Calculated properties

Task: estimate the r2SCAN+SOC result for Ge substituting for In in Mg2La3In in C2/m (1 in 4).
Answer: substitution energy -0.4 eV

Task: estimate the hybrid DFT (HSE06) result for the (101) surface of Sr3Mg2 in P4/mmm (film thickness 12.3 Å).
Answer: computed band gap 0.0 eV